{"compound": "triclinic SiSbTe2S", "space_group": "No. 1", "method": "r2SCAN+D3(BJ)", "conduction-band effective mass [m0]": 0.20}
{"compound": "monoclinic AgTl2CrCl6", "space_group": "No. 12", "system": "(010) facet, 10.3 Å slab", "method": "DFT (PBEsol)", "largest local magnetic moment (spin contribution) [Bohr magnetons]": 2.701}
{"compound": "tetragonal ordered In0.2Ga0.8P", "space_group": "No. 119", "system": "(100) facet, 3.9 Å slab", "method": "HSE06 hybrid DFT", "electron affinity [eV]": 3.40}
{"compound": "C15 NbCo2", "space_group": "No. 227", "method": "r2SCAN+SOC", "density of states N(E) averaged over approximately EF ± 0.4 eV [states/eV per atom]": 1.434}